IrGe4 [P3121, no. 152] was studied in AM05, where its electronic DOS in a window of about ±0.4 eV centered on the Fermi energy equals 0.241 states/eV per atom.
Within hybrid DFT (HSE06), CaLaGeSn [C2] is found to have an electronic DOS in a window of about ±0.4 eV centered on the Fermi energy of 0.483 states/eV per atom.
Within hybrid DFT (HSE06), N_S (next to 1 Ga and 3 Rh) in Rh5GaS8 [F222, no. 22] (site fraction 1/16) is found to have an electronic DOS in a window of about ±0.4 eV centered on the Fermi energy of 0.272 states/eV per atom.
Ti2Ni [Fd-3m, no. 227] was studied in HISS, where its electronic DOS in a window of about ±0.4 eV centered on the Fermi energy equals 0.236 states/eV per atom.
Within hybrid DFT (HSE06), a neutral Sc-on-Mg antisite in Mg2ScZn9 [C2/m] (36-atom cell) is found to have an electronic DOS in a window of about ±0.4 eV centered on the Fermi energy of 0.267 states/eV per atom.
Within r²SCAN+D3(BJ), neutral Mo_Nb (site 1 of 2) in Nb2MoVS8 [Pmm2, no. 25] (supercell of 24 atoms) is found to have an electronic DOS in a window of about ±0.4 eV centered on the Fermi energy of 0.272 states/eV per atom, a spin polarization near the Fermi level of -23.63 %, a net μ_spin per cell of 3.892 Bohr magnetons and a maximum local spin moment of 1.236 Bohr magnetons.
Within SOGGA11, Ti2CuPt2 [Fmm2, no. 42] is found to have an electronic DOS in a window of about ±0.4 eV centered on the Fermi energy of 0.901 states/eV per atom.
Ni2AuIn2 [P4/mbm, no. 127] was studied in hybrid DFT (HSE06), where its electronic DOS in a window of about ±0.4 eV centered on the Fermi energy equals 0.343 states/eV per atom.
Within DFT (r2SCAN), a neutral Ti vacancy (14-fold site) in Ti3W [Cmcm] (32-atom cell) is found to have an electronic DOS in a window of about ±0.4 eV centered on the Fermi energy of 1.382 states/eV per atom.
Ca2Au3Ga4Al [P-4m2] was studied in DFT (r2SCAN), where its electronic DOS in a window of about ±0.4 eV centered on the Fermi energy equals 0.389 states/eV per atom.
Within mBEEF, Ag_Si (site 1 of 3) in Fe11Si5 [Pm-3m, no. 221] (site fraction 1/10) is found to have an electronic DOS in a window of about ±0.4 eV centered on the Fermi energy of 0.579 states/eV per atom, a spin polarization near the Fermi level of 27.93 %, a net μ_spin per cell of 27.17 Bohr magnetons and a maximum local spin moment of 2.766 Bohr magnetons.
Within r²SCAN+rVV10, neutral N_i in Ti2Pt [I4/mmm, no. 139] (supercell of 27 atoms) is found to have an electronic DOS in a window of about ±0.4 eV centered on the Fermi energy of 0.690 states/eV per atom.